First-principles data

clean rutile-type SnO2(110), etch step *SnF + HF(g) → *SnF-F + H (on 1 O) (HF splitting its H-F bond; once the site has reacted with 1 HF), 1.29 nm² cell by r2SCAN+rVV10 (remark: sensitive to the slab's thickness) -> product Sn-F bond length (new bond) 2.03 Å